PBEsol (partly with r2SCAN force constants) + T-matrix and Boltzmann transport gives the Ir(C) defect in 3C-SiC (F-43m) (charge state +1, free-carrier scattering neglected) (remark: the same calculation in r2SCAN missed its lab check on dopants that give free carriers; the defect's scattering is probably a little low; rough, as it's largely extrapolated to long waves; from a small supercell, whose images affect the defect strongly) a lattice thermal conductivity κL (300 K, 1e21 defects/cm³) of 38.0 W/(m·K). scalar-relativistic CCSD(T) gives a single gas-phase pair of neutral Mg and Ba atoms (lowest unrestricted SCF solution located) (remark: unlike r2SCAN's) an excess of α over β electrons at an interatomic distance of 0.8 Å of 2, an excess of α over β electrons at an interatomic distance of 0.9 Å of 2, an excess of α over β electrons at an interatomic distance of 1 Å of 2 and an excess of α over β electrons at an interatomic distance of 3 Å of 0.00. HSE06 on r2SCAN+rVV10 geometries gives a free-standing (111) film of 3 cation layers cut from polar orthorhombic (Pca21) ZrO2 (polar axis c, with 1 × (F⁻ added on the positive face and O replaced by F on the negative face) per 46 Å² cell) (remark: not checked against measurements) a surface energy per unit area (mean of both faces, relative to the crystal and free HF and H2O at 0 K) of 0.73 J/m2, an E − E_ref (ref.: bulk monoclinic P21/c with isolated HF and H2O at 0 K) of 408.9 meV per cation, a bulk energy difference ΔE, parent phase minus monoclinic (P21/c) phase of 62.7 meV per cation, a reaction energy per pair of surface charges added to the bare film, consuming HF and releasing H2O (negative = favorable) of -2.650 eV, a vacuum level of the positively polarized surface relative to the negatively polarized surface of 0.37 eV and a Δ(E_vac − E_VBM) relative to the bare film (bulk VBM, mean of the two faces) of 0.13 eV. r2SCAN meta-GGA gives the Ge(Si)-N(Si) associate in Si-I (most stable configuration of each charge state) an E(0/-1) - E_VBM of 0.62 eV, a dε(0/-1)/dP, referenced to the VBM of -16 meV/GPa and a pressure derivative of the (0/-1) level depth below the conduction-band minimum of -2 meV/GPa. RPBE//rev-vdW-DF2 predicts that the reaction CH3* + O* → CH2* + OH* on Rh(111) has a ΔE‡ from the separately adsorbed reactants of 1.37 eV. RPBE//r2SCAN+rVV10 predicts that the etch step (*O)SiF3 + CF2(g) → SiF3-CF2-*O (CF2 inserting into the Si-O back bond; once the site has reacted with 1 HF) on α-quartz SiO2(0001) with 9.7 Q2 silanols (OH groups) per nm² (1.44 nm^2 surface supercell) (remark: not checked against measurements) has an E_ads before reaction (negative = bound) of -0.03 eV and an energy of reaction, separated reactants to product of 0.16 eV. binary-encounter-Bethe (BEB) theory on Hartree-Fock orbitals with an ωB97M-V threshold predicts that gaseous RuCl (name: ruthenium monochloride) (remark: not checked against measurements; its ionization threshold is unsure; Hartree-Fock's electronic state may differ from DFT's) has a total electron-impact ionization cross section at 70 eV of 9.69 Å², a total electron-impact ionization cross section at 100 eV of 9.33 Å², a total electron-impact ionization cross section at 200 eV of 7.38 Å², a total electron-impact ionization cross section at 500 eV of 4.35 Å² and a total electron-impact ionization cross section at 1000 eV of 2.64 Å². r2SCAN meta-GGA predicts that oxygen vacancy with incorporated nitrogen near the interface between amorphous SiO2 and the amorphous InGaZnO4 beneath it (0.7 Å into the a-InGaZnO4 from interface 2) (remark: one site in one model; a lower structure may be missing; not checked against measurements) has a passivation energy with respect to molecular N2 for EF at midgap of amorphous InGaZnO4 (exothermic < 0) of 2.62 eV and a reaction energy of passivation by NH3 with release of 3/2 H2, Fermi level at midgap of amorphous InGaZnO4 (negative = exothermic) of 3.61 eV. HSE06 hybrid DFT gives a vacancy of O in HfZrO4 (Pc) (polar orthorhombic phase, Hf and Zr in alternate (001) planes, charge -1, spin 1/2, on the O site with 2 Hf and 2 Zr at a mean 2.19 Å, about C1 symmetry, nucleus: Zr with 6 O at 2.10 to 2.26 Å, 3.33 Å from the atom with the most spin) (remark: hardly checked against measurements for such a metal; much of the isotropic part may be the PAW potential's error; the isotropic part is numerically unsure by about 3 MHz; the orbital term is left out, and may be large; the isotropic part lacks core polarization) a ⁹¹Zr principal hyperfine coupling constant of smallest magnitude of 14.3 MHz, an A(⁹¹Zr) principal value (middle in magnitude) of 28.3 MHz and an A(⁹¹Zr) principal value (largest in magnitude) of 40.0 MHz. LAK predicts that Sr3Hg2 (P4/mbm) (r2SCAN structure) (remark: a lower, magnetic state may exist) has an areal ballistic conductance for transport normal to the (001) plane of 0.361 ×10¹⁵ S/m², an areal ballistic conductance for transport normal to the (100) plane of 0.269 ×10¹⁵ S/m², an areal ballistic conductance for transport normal to the (110) plane of 0.297 ×10¹⁵ S/m², an areal ballistic conductance for transport normal to the (101) plane of 0.367 ×10¹⁵ S/m² and an areal ballistic conductance for transport normal to the (111) plane of 0.371 ×10¹⁵ S/m². B2GP-PLYP-D3(BJ)//ωB97X-D3(BJ) gives F-atom loss on electron ionization of gaseous SiF2ClBr (products: SiFClBr⁺ + F + 2 e⁻) (remark: not checked against measurements) a thermochemical threshold Eth(0 K) of 14.62 eV. dielectric-dependent range-separated hybrid r2SCAN gives Pt-site Ni in free-standing 1T-PtSe2 single layer (remark: such values missed their lab check) an E(0/-1) - E_VBM of 1.80 eV, an E_CBM - E(0/-1) of 0.67 eV, a Fermi-level position of the 0/-1 charge-state transition, with the vacuum level as zero of -4.64 eV, an E(-1/-2) - E_VBM of 2.63 eV, an E_CBM - E(-1/-2) of -0.16 eV and a Fermi-level position of the -1/-2 charge-state transition, with the vacuum level as zero of -3.81 eV. ωB97M-V/SMD//B3LYP-D4 with 12 explicit outer waters predicts that aqueous [CeF6]³⁻ (octahedral, doublet) has a total charge on the outer waters from IAO population analysis of -0.81 e. DD-RSH-CAM gives the C(Mo) defect in rhombohedral MoS2 a highest stable defect charge state of 0.00 e and a lower end of the stable charge-state range of -2 e. HSE06 hybrid DFT predicts that Ti adatom on free-standing monolayer 2H-WTe2 (remark: the same atoms are lower as another defect; not checked against measurements) has a formation energy in the 0 charge state from hcp Ti of 2.29 eV. transition-state theory on optB88-vdW//r2SCAN+rVV10 predicts that MoCl5 adsorbed on a full inhibitor layer of acetone (bound by acetone → C3H5O* + ½ H2; 4.6 per nm²), less one molecule per cell, on bare Mo(110) (1.54 nm² cell) (remark: not checked against measurements; the inhibitors move aside, over an unknown barrier; with estimated vibrations) has an Arrhenius activation energy for molecular desorption (400 °C) of 4.28 eV, a log10 of the rate coefficient for molecular desorption in s⁻¹ at 250 °C of -23.2, a log10 of the rate coefficient for molecular desorption in s⁻¹ at 400 °C of -14.0 and a log10 of the rate coefficient for molecular desorption in s⁻¹ at 550 °C of -8.2. r2SCAN meta-GGA predicts that a vacancy of Al next to interstitial H in wurtzite AlN (P63mc) (in its lowest form at each charge) (remark: the spin is unsure; not checked against measurements) has an Ω_rel at q = 0 of 3.3 Å³, a strain derivative of the formation energy in charge state 0 under tensile biaxial strain in the (001) plane of -69 meV/%, a lowest slope of formation energy vs. tensile strain among defect orientations, uniaxial stress along [100], charge 0 of -33 meV/% and a strain sensitivity of the defect formation energy under [100] uniaxial tensile stress, signed maximum over orientations (q = 0) of -9 meV/%. r2SCAN meta-GGA predicts that H interstitial defect in amorphous InGaZnO4, cooling rate = 3 K/ps (averaged across samples, EF at the CBM, relative to half the H2 energy) (remark: a learned potential made the glass; the activation energy is too high, to judge by measurements) has a sum of the lowest formation energy and the long-range migration barrier, charge +1 of 0.15 eV. PBEsol on r2SCAN+rVV10 geometries gives an orthorhombic (Pca2_1) Hf0.5Zr0.5O2(001) ferroelectric capacitor with Ti-terminated TiN(111) electrodes at zero bias (8 cation planes thick, ordered alloy, rock-salt TiN strained to fit the film, abrupt single-domain model, polarization counted from cubic fluorite, with 1/6 O removed for each outermost cation at its top interface, polarized toward the top interface) (remark: not checked against measurements; a band edge is near the Fermi level in r2SCAN+rVV10, so carriers may spill into the film) a through-thickness electric field in the film (positive along P, negative against it) of -2.4 MV/cm. r2SCAN+rVV10 predicts that the band of the symmetric P-H stretch of PH2 bonded to P (one mode per cell) at the reacting site after the step PH3(g) + H* → PH2* + H2(g) (at a surface P atom; with one H on each dimer) on H-covered In0.5Ga0.5P(001)-2×2 (supercell cross-section 1.3 nm²) (remark: the product may have lower forms) has a harmonic frequency ω of 2365 1/cm, a band position with Morse anharmonic correction of 2273 1/cm and a harmonic wavenumber after deuteration (H → D) of 1696 1/cm. r2SCAN meta-GGA predicts that a Ga atom (bonded to 4 O; 3.37 Å from the defect) at interstitial H (charge +1; as a hydroxyl; nearest metals Zn at 2.5 Å, In at 2.6 Å, Ga at 2.6 Å, In at 3.3 Å and Ga at 3.4 Å) in amorphous InGaZnO_x (In/Ga/Zn molar ratio 4/2/3) (remark: not checked against measurements; a learned potential made the glass; includes a lasting rearrangement of the glass; without the cell's charged background, about 0.2 eV higher per unit of positive charge; with the core hole its sign may differ) has a Ga 1s binding energy shift without final-state effects, relative to the Ga average in the defect-free film of 0.09 eV and an initial-state gallium 1s core-electron binding energy minus that of the same atom without the defect of -0.04 eV. RPBE//rev-vdW-DF2 gives the reaction Ir(EtCp)(chd)(g) + 3/16 chd(g) → Ir(s) + cyclo[C(CHCH3)CHCHCHCH](g) + C6H6(g) + 9/8 CH4(g) (chd: 1,3-cyclohexadiene) (remark: this method missed its lab check, putting depositions too far uphill) a ΔE_rxn (electronic) of -1.20 eV, a Gibbs free energy change at 200 °C for gaseous reactants and products each at 1 bar of -2.87 eV, a Gibbs free energy change at 300 °C for gaseous reactants and products each at 1 bar of -3.18 eV and a Gibbs free energy change at 400 °C for gaseous reactants and products each at 1 bar of -3.50 eV. r2SCAN+rVV10 gives O2 on amorphous HfO2 (6.7 F per nm²) (0.84 intact molecules per nm²) (remark: not checked against measurements; one small patch, and a learned potential made the glass; the surface is metastable, as it has a lower form) an adsorption energy, defined as E(adsorbate/surface) − E(surface) − E(free adsorbate) of -0.30 eV. DD-PBE0 + transition-state theory with r2SCAN prefactors predicts that hydrogen interstitial defect in amorphous In-Ga-Zn oxide of metal composition In:Ga:Zn = 3:2:1 (N = 174 atoms, sample 8) (remark: a learned potential made the glass; the activation energy is too high, to judge by measurements) has an activation energy for defect diffusion (charge +1, 100–400 °C) of 1.01 eV and a log10 of the frequency factor D0 for diffusion in cm²/s, charge +1, 100–400 °C of -2.0.